{"compound": "pyrite-type platinum dibismuthide", "space_group": "Pa-3", "system": "p-type carriers", "method": "r²SCAN+SOC", "remark": "The undoped crystal's own electrons and holes change the coefficient by 10 μV/K or more up to 10²¹ per cm³ at 300 K, up to 10²¹ at 600 K and up to 10²¹ at 900 K, and the second set's often at heavier doping and lower temperature too. Those values hang on the overlap, and on giving electrons and holes the same relaxation time. HSE06 gives these bands no gap", "thermopower at 900 K for a doping level of 1e+18 cm⁻³ [μV K⁻¹]": 3, "thermopower at 900 K for a doping level of 1e+19 cm⁻³ [μV K⁻¹]": 3, "thermopower at 900 K for a doping level of 1e+20 cm⁻³ [μV K⁻¹]": 6, "thermopower at 900 K for a doping level of 1e+21 cm⁻³ [μV K⁻¹]": 23}
{"compound": "orthorhombic Ba₂Cu₃O₅", "space_group": "Cmmm", "method": "DFT (r2SCAN)", "r.m.s. amplitude of vibration of oxygen parallel to the a axis at 298 K [Å]": 0.082, "rms vibrational amplitude of O in the b direction at 298 K [Å]": 0.075, "O c-axis RMS displacement at 298 K [Å]": 0.121}